DFT results

With harmonic transition-state theory on RPBE//rev-vdW-DF2, we obtain for CHCHCCHCHC* → CCHCHC* + C2H2* on W(110) a base-10 logarithm of the forward reaction rate constant in s⁻¹ at 200 °C of 9.0, a base-10 logarithm of the forward reaction rate constant in s⁻¹ at 300 °C of 9.7, a base-10 logarithm of the forward reaction rate constant in s⁻¹ at 400 °C of 10.3 and a log10 of the reverse rate constant in s⁻¹ at 300 °C, per site at unit coverages of -1.6.
Calculations on P on O's site in alpha-quartz SiO2 in P3221 (charge 0, spin 1/2, about C1 symmetry, nucleus: Si with 3 O at 1.61 to 1.62 Å and 1 P at 2.17 Å, 2.17 Å from the atom with the most spin, mean of 2 alike) with hybrid DFT (HSE06) yield a spin-up minus spin-down electron count in the atom's Voronoi cell of 0.021 electrons, a local s-channel spin population (PAW-sphere projection) of -0.004 electrons, a spin-up minus spin-down p occupation in the atom's PAW sphere of -0.004 electrons and a Nd↑ − Nd↓ in the atom's PAW sphere of 0.004 electrons.